## SnF₄ surface with (001) orientation, reaction Sn(hfac)* + F* + Hhfac(g) → Sn(hfac)2* + HF(g) at a top Sn atom (originally bonded to 6 F), 1.65 nm² cell
RPBE//r2SCAN+rVV10 results
remark: not checked against measurements
ΔE_uptake of the ligand: 0.53 eV

## CaF2(111), reaction Ca(CH3)* + F* + CH4(g) → Ca(CH3)2* + HF(g) at a top Ca atom (originally bonded to 7 F), 1.52 nm² cell
ωB97M-V//r2SCAN+rVV10 results
remark: not checked against measurements
ΔE_uptake of the ligand: 3.15 eV